Simulation summary

r2SCAN run on MnFeGa (P63/mmc, no. 194) finished: density = 7.48 g/cm³, energy above competing phases = 71 meV/atom, cohesive energy = 3.67 eV/atom, states at Fermi level = 0.22 per eV per atom
r2SCAN run on Ti5Ga4 (P63/mcm, no. 193) finished: density = 5.98 g/cm³, energy above competing phases = 18 meV/atom, cohesive energy = 4.36 eV/atom, states at Fermi level = 0.84 per eV per atom
r2SCAN run on Sc5SbTe5 (Cm, no. 8), spin-unpolarized finished: density = 5.42 g/cm³, cohesive energy = 4.44 eV/atom, states at Fermi level = 0.47 per eV per atom
r2SCAN run on Tb11Ni4Zn9 (Cmmm) finished: density = 8.49 g/cm³, energy above competing phases = 3 meV/atom, states at Fermi level = 0.66 per eV per atom
r2SCAN run on BiIrO4 (P21/c) finished: density = 10.20 g/cm³, energy above competing phases = 28 meV/atom, cohesive energy = 4.48 eV/atom, states at Fermi level = 0.44 per eV per atom
r2SCAN run on MnPt4 (Cmmm, no. 65) finished: density = 18.44 g/cm³, energy above competing phases = -3 meV/atom, cohesive energy = 5.61 eV/atom, states at Fermi level = 0.72 per eV per atom
r2SCAN run on Co3Os (P-6m2, no. 187) finished: density = 12.94 g/cm³, energy above competing phases = 173 meV/atom, cohesive energy = 5.40 eV/atom, states at Fermi level = 0.62 per eV per atom
r²SCAN+U run on Co3O2F4 (P21/c, no. 14) finished: density = 4.86 g/cm³, energy above competing phases = 76 meV/atom
r2SCAN run on C2H7B7P2ICl (P21/c, no. 14) finished: density = 1.91 g/cm³, energy above competing phases = 198 meV/atom, cohesive energy = 4.37 eV/atom
r2SCAN run on K2AlH5 (P4/mmm) finished: density = 1.49 g/cm³, energy above competing phases = -18 meV/atom, cohesive energy = 2.44 eV/atom
r²SCAN+rVV10 run on Sb2TeS2 (C2/m, no. 12) finished: density = 4.99 g/cm³, energy above competing phases = 33 meV/atom, cohesive energy = 3.07 eV/atom
r2SCAN run on FeZn (P4/nmm) finished: density = 7.87 g/cm³, energy above competing phases = 49 meV/atom, cohesive energy = 3.04 eV/atom, states at Fermi level = 0.46 per eV per atom
PBEsol run on ErCr4Al8 (I4/mmm, no. 139) finished: density = 4.98 g/cm³, energy above competing phases = 16 meV/atom, states at Fermi level = 0.65 per eV per atom
r2SCAN run on V12FeGe3 (Pmmm, no. 47) finished: density = 7.03 g/cm³, energy above competing phases = 7 meV/atom, cohesive energy = 4.83 eV/atom, states at Fermi level = 0.99 per eV per atom
r2SCAN run on Ni3In2S2 shandite finished: density = 6.89 g/cm³, energy above competing phases = -67 meV/atom, states at Fermi level = 0.42 per eV per atom
r2SCAN run on Ba3CrO6 (R-3, no. 148) finished: density = 5.35 g/cm³, energy above competing phases = 250 meV/atom, cohesive energy = 5.07 eV/atom
PBEsol run on ZrNb2C2 (R-3m, no. 166) finished: density = 7.47 g/cm³, energy above competing phases = 20 meV/atom, states at Fermi level = 0.25 per eV per atom
r²SCAN+rVV10 run on kesterite Ag2ZnSnTe4 finished: density = 5.98 g/cm³, energy above competing phases = 18 meV/atom, cohesive energy = 2.92 eV/atom
r²SCAN+U run on MgMnF5 (P-1, no. 2) finished: density = 3.33 g/cm³, energy above competing phases = 34 meV/atom
r2SCAN run on wurtzite ZnS (P63mc, no. 186) finished: density = 4.13 g/cm³, energy above competing phases = -597 meV/atom, cohesive energy = 3.19 eV/atom [observed: density = 4.09 g/cm³ (wurtzite 2H, X-ray density); ZnS (zinc blende, F-43m): cohesive energy = 609 kJ/mol]
r²SCAN+rVV10 run on cubic InN finished: density = 6.91 g/cm³, energy above competing phases = 13 meV/atom, cohesive energy = 3.86 eV/atom, states at Fermi level = 0.00 per eV per atom [observed: density = 6.97 g/cm³ (cubic, X-ray); InN (P63mc): cohesive energy = 3.86 eV per atom (heats of formation)]
r2SCAN run on Ce3Ni6Ga5 (Immm) finished: density = 8.26 g/cm³, energy above competing phases = 10 meV/atom, cohesive energy = 4.41 eV/atom, states at Fermi level = 0.84 per eV per atom
r2SCAN run on Ag2CdSiS4 (Pmn21) finished: density = 4.52 g/cm³, energy above competing phases = -13 meV/atom, cohesive energy = 3.49 eV/atom
r2SCAN run on LiCaBO3 (Pbca, no. 61) finished: density = 2.85 g/cm³, energy above competing phases = -4 meV/atom, cohesive energy = 5.94 eV/atom
r2SCAN run on Ruddlesden-Popper Sr2MnO4 finished: density = 5.47 g/cm³, energy above competing phases = -5 meV/atom, cohesive energy = 5.37 eV/atom
r²SCAN+U run on double perovskite Ca2NiWO6 finished: density = 6.05 g/cm³, energy above competing phases = -3 meV/atom
r²SCAN+rVV10 run on Na2GaH5 (I41/amd, no. 141) finished: density = 1.77 g/cm³, energy above competing phases = 35 meV/atom, cohesive energy = 2.29 eV/atom
r²SCAN+rVV10 run on NaCaAs3O9 (P-1, no. 2) finished: density = 3.75 g/cm³, energy above competing phases = 74 meV/atom, cohesive energy = 4.54 eV/atom
r2SCAN run on Mn3Co4Ga (R-3m, no. 166) finished: density = 8.31 g/cm³, energy above competing phases = 28 meV/atom, cohesive energy = 4.11 eV/atom, states at Fermi level = 0.39 per eV per atom
r²SCAN+rVV10 run on Ta3Se2 (I4/mmm, no. 139) finished: density = 12.00 g/cm³, energy above competing phases = 37 meV/atom, cohesive energy = 6.67 eV/atom, states at Fermi level = 0.35 per eV per atom
r²SCAN+rVV10 run on Cu2TiTe3 (C2/m) finished: density = 6.67 g/cm³, energy above competing phases = -30 meV/atom, cohesive energy = 3.93 eV/atom, states at Fermi level = 0.05 per eV per atom
r2SCAN run on MnPd15Sn4 (P4/mmm) finished: density = 11.17 g/cm³, energy above competing phases = 9 meV/atom, cohesive energy = 4.35 eV/atom, states at Fermi level = 0.43 per eV per atom